WC gives V<sub>3</sub>Ti (space group P4/mmm) a computed band gap of 0.00 eV.
r²SCAN+SOC predicts that InMgCa (space group P4/nmm) (4 GPa) has a density of states within about 0.2 eV of the Fermi level of 0.364 states/eV per atom.